Simulation summary

cubic In<sub>2</sub>O<sub>3</sub>, Zn<sub>In</sub>-Zn<sub>In</sub> pair, charge -1, spin 1/2, on the In site with 6 O at a mean 2.18 Å and the In site with 6 O at a mean 2.19 Å, about C1 symmetry, nucleus: In with 6 O at 2.15 to 2.26 Å, 4.06 Å from the atom with the most spin
functional: r2SCAN on HSE06 geometries
remark: this charge is never the stable one; the isotropic part lacks core polarization
isotropic ¹¹⁵In hyperfine coupling a: -52.6 MHz
axial ¹¹⁵In hyperfine coupling b (A∥ = a + 2b): 0.61 MHz

InP, H<sub>i</sub> defect, charge 0, spin 1/2, about C3v symmetry, nucleus: In with 3 P at 2.58 Å, with the most spin
functional: PBEsol on HSE06 geometries
remark: this charge is never the stable one; the isotropic part lacks core polarization
isotropic ¹¹⁵In hyperfine coupling a: 3116 MHz
axial ¹¹⁵In hyperfine coupling b (A∥ = a + 2b): 91.1 MHz